| Crystal | Symmetry | System | Method | Result |
|---|---|---|---|---|
| NiPtAl2Si2 | P-4m2 | - | r²SCAN | lowest plasma energy ħω_p over all polarisations 5.28 eV; plasma frequency anisotropy ω_p,mid/ω_p,max along the principal axes 1; solar absorption efficiency of a flat surface 38 %; luminous transmittance in daylight (10 nm film) 65 %; plasmonic figure of merit −ε′/ε″ at 800 nm 2.34; reflectance R at λ = 800 nm 83 % |
| K3W2O7 | I4/mmm | - | r2SCAN+rVV10 | lowest plasma energy ħω_p over all polarisations 0.49 eV; plasma frequency anisotropy ω_p,mid/ω_p,max along the principal axes 1; solar absorption efficiency of a flat surface 64 %; luminous transmittance in daylight (10 nm film) 98 %; plasmonic figure of merit −ε′/ε″ at 633 nm 0.00; reflectance R at λ = 633 nm 5 % |
| CaYHf2N4 | Imma | - | r²SCAN | lowest plasma energy ħω_p over all polarisations 4.69 eV; plasma frequency anisotropy ω_p,mid/ω_p,max along the principal axes 0.99; solar absorption efficiency of a flat surface 50 %; luminous transmittance in daylight (10 nm film) 94 %; plasmonic figure of merit −ε′/ε″ at 633 nm 0.00; reflectance R at λ = 633 nm 2 % |
| SrCaNi2H6 | Fm-3m | - | r²SCAN | lowest plasma energy ħω_p over all polarisations 5.04 eV; plasma frequency anisotropy ω_p,mid/ω_p,max along the principal axes 1; solar absorption efficiency of a flat surface 43 %; luminous transmittance in daylight (10 nm film) 78 %; plasmonic figure of merit −ε′/ε″ at 633 nm 0.00; reflectance R at λ = 633 nm 8 % |
| Sr2PbNbO6 | P2_1/c | wavelength: 633, thickness: 10 | r²SCAN | lowest plasma energy ħω_p over all polarisations 2.45 eV; plasma frequency anisotropy ω_p,mid/ω_p,max along the principal axes 0.99; width of the transparency window above the lowest plasmon 1.16 eV; reflectance R at λ = 633 nm 17 %; plasmonic figure of merit −ε′/ε″ at 633 nm 0.00; lightness L* 55 |
| In3Se4 | R-3m | wavelength: 633, thickness: 10 | r2SCAN+rVV10 | lowest plasma energy ħω_p over all polarisations 1.20 eV; plasma frequency anisotropy ω_p,mid/ω_p,max along the principal axes 1; reflectance R at λ = 633 nm 25 %; plasmonic figure of merit −ε′/ε″ at 633 nm 0.00; lightness L* 60; a* (+ red, − green) -3 |
| Li13Mg3Pd5Ge5Te3 | R3m | - | r2SCAN+rVV10 | lowest plasma energy ħω_p over all polarisations 0.10 eV; plasma frequency anisotropy ω_p,mid/ω_p,max along the principal axes 1; solar absorption efficiency of a flat surface 45 %; luminous transmittance in daylight (10 nm film) 84 %; plasmonic figure of merit −ε′/ε″ at 633 nm 0.80; reflectance R at λ = 633 nm 43 % |
| AlHf4N5 | P3m1 | - | r²SCAN | lowest plasma energy ħω_p over all polarisations 1.01 eV; plasma frequency anisotropy ω_p,mid/ω_p,max along the principal axes 1; solar absorption efficiency of a flat surface 25 %; luminous transmittance in daylight (10 nm film) 49 %; plasmonic figure of merit −ε′/ε″ at 800 nm 0.00; reflectance R at λ = 800 nm 73 % |
| LiMg2SbP | P3m1 | - | r²SCAN | lowest plasma energy ħω_p over all polarisations 2.42 eV; plasma frequency anisotropy ω_p,mid/ω_p,max along the principal axes 1; solar absorption efficiency of a flat surface 61 %; plasmonic figure of merit −ε′/ε″ at 1064 nm 0.41; reflectance R at λ = 1064 nm 51 %; polarization contrast in reflectance at 1064 nm 35 points |
| CsBa5Ta4Nb2O18 | Pmmm | - | r²SCAN | lowest plasma energy ħω_p over all polarisations 2.81 eV; plasma frequency anisotropy ω_p,mid/ω_p,max along the principal axes 0.98; solar absorption efficiency of a flat surface 41 %; luminous transmittance in daylight (10 nm film) 97 %; plasmonic figure of merit −ε′/ε″ at 633 nm 2.14; reflectance R at λ = 633 nm 65 % |
| Ca5PtAu2 | Pbam | - | r²SCAN | lowest plasma energy ħω_p over all polarisations 2.60 eV; plasma frequency anisotropy ω_p,mid/ω_p,max along the principal axes 0.97; solar absorption efficiency of a flat surface 37 %; luminous transmittance in daylight (10 nm film) 43 %; plasmonic figure of merit −ε′/ε″ at 633 nm 0.83; reflectance R at λ = 633 nm 66 % |
| BaCuSbH | P4/nmm | - | r2SCAN+rVV10 | lowest plasma energy ħω_p over all polarisations 1.55 eV; plasma frequency anisotropy ω_p,mid/ω_p,max along the principal axes 1; solar absorption efficiency of a flat surface 63 %; luminous transmittance in daylight (10 nm film) 56 %; plasmonic figure of merit −ε′/ε″ at 1064 nm 0.68; reflectance R at λ = 1064 nm 57 % |
| C20H56Br | Pm | wavelength: 633, thickness: 10 | r²SCAN | lowest plasma energy ħω_p over all polarisations 0.00 eV; plasma frequency anisotropy ω_p,mid/ω_p,max along the principal axes 0.39; width of the transparency window above the lowest plasmon 7.63 eV; reflectance R at λ = 633 nm 27 %; plasmonic figure of merit −ε′/ε″ at 633 nm 0.00; lightness L* 53 |
| NbWO2Cl4 | Cm | - | r²SCAN | lowest plasma energy ħω_p over all polarisations 0.07 eV; plasma frequency anisotropy ω_p,mid/ω_p,max along the principal axes 0.14; solar absorption efficiency of a flat surface 68 %; luminous transmittance in daylight (10 nm film) 94 %; plasmonic figure of merit −ε′/ε″ at 633 nm 0.00; reflectance R at λ = 633 nm 19 % |
| Mg2PdAgSnSb | Pmm2 | - | r2SCAN+rVV10 | lowest plasma energy ħω_p over all polarisations 5.20 eV; plasma frequency anisotropy ω_p,mid/ω_p,max along the principal axes 0.99; solar absorption efficiency of a flat surface 38 %; luminous transmittance in daylight (10 nm film) 71 %; plasmonic figure of merit −ε′/ε″ at 633 nm 0.92; reflectance R at λ = 633 nm 51 % |
| Be12SiB6 | Pmm2 | wavelength: 633, thickness: 10 | GGA-PBEsol | lowest plasma energy ħω_p over all polarisations 3.79 eV; plasma frequency anisotropy ω_p,mid/ω_p,max along the principal axes 0.97; width of the transparency window above the lowest plasmon 0.00 eV; reflectance R at λ = 633 nm 33 %; plasmonic figure of merit −ε′/ε″ at 633 nm 0.44; lightness L* 46 |
| Li4ScTi3O8 | P-4m2 | - | r²SCAN | lowest plasma energy ħω_p over all polarisations 0.21 eV; plasma frequency anisotropy ω_p,mid/ω_p,max along the principal axes 1; solar absorption efficiency of a flat surface 51 %; luminous transmittance in daylight (10 nm film) 74 %; plasmonic figure of merit −ε′/ε″ at 633 nm 0.00; reflectance R at λ = 633 nm 49 % |
| LiHf2ZrN4 | P4/mmm | - | r²SCAN | lowest plasma energy ħω_p over all polarisations 5.26 eV; plasma frequency anisotropy ω_p,mid/ω_p,max along the principal axes 1; solar absorption efficiency of a flat surface 49 %; luminous transmittance in daylight (10 nm film) 88 %; plasmonic figure of merit −ε′/ε″ at 633 nm 0.00; reflectance R at λ = 633 nm 3 % |
| LiAuSn | P63/mmc | - | r²SCAN | lowest plasma energy ħω_p over all polarisations 5.64 eV; plasma frequency anisotropy ω_p,mid/ω_p,max along the principal axes 0.71 |
| PbYMn2Te8 | P4mm | wavelength: 633, thickness: 10 | r2SCAN+rVV10 | lowest plasma energy ħω_p over all polarisations 0.20 eV; plasma frequency anisotropy ω_p,mid/ω_p,max along the principal axes 1; width of the transparency window above the lowest plasmon 0.00 eV; reflectance R at λ = 633 nm 39 %; plasmonic figure of merit −ε′/ε″ at 633 nm 0.00; lightness L* 59 |
| Ac4SbS3 | I4/mmm | - | r²SCAN | lowest plasma energy ħω_p over all polarisations 4.77 eV; plasma frequency anisotropy ω_p,mid/ω_p,max along the principal axes 1; solar absorption efficiency of a flat surface 47 %; luminous transmittance in daylight (200 nm film) 6 %; plasmonic figure of merit −ε′/ε″ at 555 nm 0.00; reflectance R at λ = 555 nm 10 % |
| Ba7Bi6InO21 | R-3 | - | r²SCAN | lowest plasma energy ħω_p over all polarisations 2.41 eV; plasma frequency anisotropy ω_p,mid/ω_p,max along the principal axes 1; solar absorption efficiency of a flat surface 62 %; luminous transmittance in daylight (10 nm film) 90 %; plasmonic figure of merit −ε′/ε″ at 633 nm 0.00; reflectance R at λ = 633 nm 3 % |
| Nd7Cu8O16 | I4/mmm | - | r²SCAN | lowest plasma energy ħω_p over all polarisations 2.37 eV; plasma frequency anisotropy ω_p,mid/ω_p,max along the principal axes 1; solar absorption efficiency of a flat surface 63 %; luminous transmittance in daylight (10 nm film) 84 %; plasmonic figure of merit −ε′/ε″ at 633 nm 0.00; reflectance R at λ = 633 nm 11 % |
| BaNbO3 | P63/mmc | - | r²SCAN | lowest plasma energy ħω_p over all polarisations 1.48 eV; plasma frequency anisotropy ω_p,mid/ω_p,max along the principal axes 1; solar absorption efficiency of a flat surface 68 %; luminous transmittance in daylight (10 nm film) 90 %; plasmonic figure of merit −ε′/ε″ at 633 nm 0.00; reflectance R at λ = 633 nm 20 % |
| Ba7O6 | I4/mmm | - | r²SCAN | lowest plasma energy ħω_p over all polarisations 1.14 eV; plasma frequency anisotropy ω_p,mid/ω_p,max along the principal axes 1; solar absorption efficiency of a flat surface 79 %; plasmonic figure of merit −ε′/ε″ at 1550 nm 1.04; reflectance R at λ = 1550 nm 40 %; polarization contrast in reflectance at 1550 nm 45 points |
| Li2MgGa | F-43m | wavelength: 633, thickness: 10 | GGA-PBEsol | lowest plasma energy ħω_p over all polarisations 6.32 eV; plasma frequency anisotropy ω_p,mid/ω_p,max along the principal axes 1; width of the transparency window above the lowest plasmon 0.00 eV; reflectance R at λ = 633 nm 40 %; plasmonic figure of merit −ε′/ε″ at 633 nm 0.00; lightness L* 81 |
| Ba4PbBi3O12 | R-3 | - | r2SCAN+rVV10 | lowest plasma energy ħω_p over all polarisations 2.04 eV; plasma frequency anisotropy ω_p,mid/ω_p,max along the principal axes 0.68; solar absorption efficiency of a flat surface 66 %; luminous transmittance in daylight (200 nm film) 28 %; plasmonic figure of merit −ε′/ε″ at 555 nm 0.00; reflectance R at λ = 555 nm 7 % |
| Mg4Pd3CuGeSb3 | R3m | - | r2SCAN+rVV10 | lowest plasma energy ħω_p over all polarisations 4.75 eV; plasma frequency anisotropy ω_p,mid/ω_p,max along the principal axes 0.95; solar absorption efficiency of a flat surface 37 %; luminous transmittance in daylight (10 nm film) 80 %; plasmonic figure of merit −ε′/ε″ at 633 nm 1.40; reflectance R at λ = 633 nm 60 % |
| Ca4BiO3 | P6_3/mmc | - | r²SCAN | lowest plasma energy ħω_p over all polarisations 0.91 eV; plasma frequency anisotropy ω_p,mid/ω_p,max along the principal axes 1; solar absorption efficiency of a flat surface 52 %; luminous transmittance in daylight (10 nm film) 71 %; plasmonic figure of merit −ε′/ε″ at 633 nm 0.14; reflectance R at λ = 633 nm 39 % |
| half-Heusler MgCuSn | - | - | r²SCAN | lowest plasma energy ħω_p over all polarisations 7.16 eV; plasma frequency anisotropy ω_p,mid/ω_p,max along the principal axes 1; solar absorption efficiency of a flat surface 31 %; luminous transmittance in daylight (10 nm film) 72 %; plasmonic figure of merit −ε′/ε″ at 633 nm 1.50; reflectance R at λ = 633 nm 60 % |
| K4NaAlP2 | Ibam | - | r²SCAN | lowest plasma energy ħω_p over all polarisations 0.62 eV; plasma frequency anisotropy ω_p,mid/ω_p,max along the principal axes 0.82; solar absorption efficiency of a flat surface 72 %; luminous transmittance in daylight (200 nm film) 8 %; plasmonic figure of merit −ε′/ε″ at 555 nm 0.00; reflectance R at λ = 555 nm 13 % |
| K2Li2Ba4Ag4Po3Te9 | Pmm2 | wavelength: 633, thickness: 10 | GGA-PBEsol | lowest plasma energy ħω_p over all polarisations 0.05 eV; plasma frequency anisotropy ω_p,mid/ω_p,max along the principal axes 1; width of the transparency window above the lowest plasmon 0.00 eV; reflectance R at λ = 633 nm 19 %; plasmonic figure of merit −ε′/ε″ at 633 nm 0.00; lightness L* 52 |